First-principles data

Within PBE+D3(BJ), Nb3Br8 in R-3m is found to have a lattice parameter a of 7.054 Å, a c lattice constant of 38.51 Å, a volumetric mass density of 5.511 g/cm³, an average nearest-neighbour interatomic distance of 2.619 Å and a mean layer spacing of 6.418 Å. Experimentally, it has a = 7.08, c = 38.975 Å (β) and a density of 5.404 g/cm³ (β, X-ray density).
A sheet of 3R-niobium diselenide (4 layers) was studied in PBE+D3(BJ), where its electronic DOS in a window of about ±0.2 eV centered on the Fermi energy equals 0.877 states/eV per atom.
The (001) surface of Si in C2/m (17.4 Å film, hydrogen-capped) was studied in GGA-PBEsol, where its ionization energy equals 4.73 eV.
In₃PSb₂ in P3m1, No. 156 was studied in PET-OMAD-S (machine-learned potential), where its volume equals 31.4 A^3/atom.